Computed values

P42/nmc-phase HfO$_{2}$ whose cation sites are 3.12% Al and whose anion sites are 1.56% F, cell and ions relaxed to zero stress, single Hf$_{31}$AlO$_{63}$F SQS cell / r2SCAN+rVV10 (remark: not checked against measurements; the tetragonal cell is distorted, and is tetragonal only on average) / shortest edge of the pseudocubic cell 5.048 Å / middle edge of the pseudocubic cell 5.069 Å / longest edge of the pseudocubic cell 5.192 Å
monoclinic (P21/c) Hf0.5Zr0.5O2 with Sr on 6.25% of the cation sites and compensating vacancies on 3.12% of the O sites, clamped to the polar phase's (001) plane at -2% biaxial strain, in its own lowest orientation, one quasi-random Hf15Zr15Sr2O62 cell / r2SCAN+rVV10 (remark: not checked against measurements) / shortest edge of the pseudocubic cell 4.945 Å / middle edge of the pseudocubic cell 5.169 Å / longest edge of the pseudocubic cell 5.363 Å
Mg-doped tetragonal (P42/nmc) ZrO$_{2}$ with Mg on 9.38% of cation sites and compensating vacancies on 4.69% of O sites, cell and ions relaxed to zero stress, single Zr$_{29}$Mg$_{3}$O$_{61}$ SQS cell / r2SCAN+rVV10 (remark: not checked against measurements) / shortest edge of the pseudocubic cell 5.070 Å / middle edge of the pseudocubic cell 5.073 Å / longest edge of the pseudocubic cell 5.132 Å
non-polar orthorhombic (Pbcn) HfO2 with La on 6.25% of the cation sites and Nb on 6.25% of the cation sites, stress-free, one quasi-random Hf28La2Nb2O64 cell / DFT (PBEsol) (remark: not checked against measurements) / shortest edge of the pseudocubic cell 4.961 Å / middle edge of the pseudocubic cell 5.195 Å / longest edge of the pseudocubic cell 5.678 Å
tetragonal ZrO$_{2}$ (P42/nmc) whose cation sites are 12.5% Y and 6.25% Ti and whose O sites are 3.12% vacant for charge compensation, cell and ions relaxed to zero stress, single Zr$_{26}$Y$_{4}$Ti$_{2}$O$_{62}$ SQS cell / r2SCAN meta-GGA (remark: not checked against measurements) / shortest edge of the pseudocubic cell 5.109 Å / middle edge of the pseudocubic cell 5.133 Å / longest edge of the pseudocubic cell 5.173 Å
Eu-substituted m-phase HfO$_{2}$ (P21/c) with a Eu cation fraction of 6.25% and a compensating O-vacancy fraction of 1.56%, cell and ions relaxed to zero stress, single Hf$_{30}$Eu$_{2}$O$_{63}$ SQS cell / r2SCAN meta-GGA (remark: not checked against measurements) / shortest edge of the pseudocubic cell 5.157 Å / middle edge of the pseudocubic cell 5.195 Å / longest edge of the pseudocubic cell 5.329 Å
Lu-doped tetragonal (P42/nmc) ZrO$_{2}$ with Lu on 6.25% of cation sites and compensating vacancies on 1.56% of O sites, polar-phase (001) in-plane lattice, ε$_{∥}$ = -2%, this phase in its lowest-energy epitaxial orientation, single quasirandom Zr$_{30}$Lu$_{2}$O$_{63}$ supercell / r2SCAN meta-GGA (remark: not checked against measurements) / shortest edge of the pseudocubic cell 4.981 Å / middle edge of the pseudocubic cell 5.143 Å / longest edge of the pseudocubic cell 5.183 Å
tetragonal (P42/nmc) ZrO2 with La on 6.25% of the cation sites and compensating vacancies on 1.56% of the O sites, clamped to the polar phase's (001) plane at 0% biaxial strain, in its own lowest orientation, one quasi-random Zr30La2O63 cell / DFT-LDA (remark: not checked against measurements) / shortest edge of the pseudocubic cell 5.041 Å / middle edge of the pseudocubic cell 5.058 Å / longest edge of the pseudocubic cell 5.239 Å